monoclinic HfO2 (space group P21/c), niobium incorporated on the hafnium sublattice adjacent to sulfur incorporated on the oxygen sublattice, charge -1, spin 1, on the O site with 3 Hf at a mean 2.08 Å, about C1 symmetry, nucleus: Hf with 6 O at 2.04 to 2.34 Å and 1 S at 2.37 Å, 4.41 Å from the atom with the most spin / r²SCAN on HSE06 geometries (remark: hardly checked against measurements for such a metal; the isotropic part lacks core polarization) / ¹⁷⁷Hf isotropic hyperfine parameter a_iso: 9.54 MHz / ¹⁷⁷Hf anisotropic hyperfine parameter b (A∥ = a + 2b): 0.65 MHz